Simulation summary

cubic Mg (space group Fm-3m, cubic) by r2SCAN → magnetic moment per atom 0.0 μ_B/atom
hexagonal Zr2V3Ni intermetallic (space group P63/mmc, hexagonal) by r2SCAN → average volume per atom 16 Å³/atom
zabuyelite (Li2CO3) (space group C2/c, monoclinic) by G0W0 with the Bethe-Salpeter equation (from r²SCAN) → G0W0-BSE energy of the first direct exciton 6.18 eV, computed Eb of the optical-gap exciton 3.55 eV
hexagonal ScZnIn intermetallic (space group P63mc, hexagonal) by r2SCAN → bulk elastic modulus 78 GPa
Sb4Te3S3 (space group Pmc21), (010) surface by the study of adsorption in HSE06+D4 (starting from r²SCAN+rVV10's structures) → ΔE_H* (HSE06+D4) 0.36 eV
orthorhombic HoPd6Cu6 intermetallic (space group Immm, orthorhombic), (001) surface plane by the study of adsorption in HSE06+D4 (starting from r²SCAN's structures) → ΔE_H* (HSE06+D4) -0.81 eV, E_ads of CO (HSE06+D4) -1.58 eV, ΔΔE_ads(H − CO) with the D4-corrected HSE06 hybrid functional 0.78 eV
Zr3Pt4 (space group R-3), (14-50) surface by r2SCAN → E_vac − EF 4.1 eV
tetragonal ScAsTe (space group P4/nmm, tetragonal) by r²SCAN+D4 → rigidity modulus 41 GPa, Young modulus 103 GPa
(100) tetragonal rubidium platinum germanide RbPt4Ge4 surface (space group I4/m, tetragonal) by r2SCAN → surface energy 0.8 J/m^2
hexagonal Nb2ReMn3 intermetallic (space group P63/mmc, hexagonal) by r2SCAN → maximum local magnetic moment 2.78 μB, saturation magnetization 0.00 T, absolute spin polarisation at the Fermi level 0.00 %, energy by which FM order is favored over the best competing order -106 meV per magnetic atom
cubic Ni3Cu intermetallic (space group Pm-3m, cubic), (100) surface plane by r2SCAN → surface energy 2.3 J/m^2
orthorhombic Sc2MgIr3 intermetallic (space group Cmmm, orthorhombic), (110) surface plane by r2SCAN → E_vac − EF 3.9 eV
tetragonal MgAu5Ga intermetallic (space group P4/mmm, tetragonal) by r2SCAN → magnetic moment per atom 0.0 μ_B/atom
Ta4Nb2W3 (space group P-3m1) by r2SCAN → rigidity modulus 63 GPa, Young modulus 174 GPa
wolframite-type NbScO4 (space group P2/c, monoclinic) by HSE06 → magnetic moment per atom 0.0 μ_B/atom
(130) orthorhombic Ti3SiO surface (space group Cmcm, orthorhombic) by r²SCAN+rVV10 → E_vac − EF 4.0 eV
tetragonal Sc4AsS3 (space group I4/mmm, tetragonal) by r2SCAN → rigidity modulus 61 GPa, Young modulus 153 GPa
(10-10) hexagonal ZnSrOTe surface (space group P63mc, hexagonal) by r²SCAN+rVV10 → electron affinity χ from a semilocal functional 2.24 eV, VBM depth below vacuum (semi-local functional) 4.72 eV
K2AuSb (space group Cmcm) by r²SCAN+rVV10 → magnetic moment per atom 0.0 μ_B/atom
cubic neodymium platinum oxide Nd2Pt2O7 (space group Fd-3m, cubic) by r²SCAN+rVV10 (remark: 4f moments left out) → magnetic moment per atom 0.0 μ_B/atom
tetragonal hafnium vanadium germanide HfVGe (space group P4/nmm, tetragonal) by r²SCAN+rVV10 → degree of elongation of the equilibrium particle shape 1.07, flatness of the crystal's equilibrium form 1, Wulff-shape surface energy Σγ_hkl A_hkl/ΣA_hkl 2.48 J/m^2, energy of formation of a 5 nm nanocrystal -0.399 eV atom⁻¹, equilibrium morphology sphericity 0.95
tetragonal Er2Ni2In intermetallic (space group P4/mbm, tetragonal) by r2SCAN (remark: 4f levels left out) → computed electronic band gap 0.0 eV
tetragonal mercury indium tin phosphide HgIn2SnP4 (space group I-42m, tetragonal) by the study of doping limits (r²SCAN, against HSE06's band edges) → n-type doping limit (E_CBM − EF) -0.31 eV, Fermi-level limit for hole doping, measured upward from the top of the valence band 0.73 eV
hexagonal zirconium thallium carbide Zr4TlC3 (space group P63/mmc, hexagonal) by r2SCAN → average volume per atom 16 Å³/atom